Simulation summary

LN-type zinc metatitanate, Pb_Zn, 1 in every 8 substituted by r2SCAN+rVV10+SOC => ΔE_sub 2.51 eV
full-Heusler SnCo₂Mn, Cu_Co, 1 in every 16 substituted by DFT-PBEsol => ΔE_sub 0.71 eV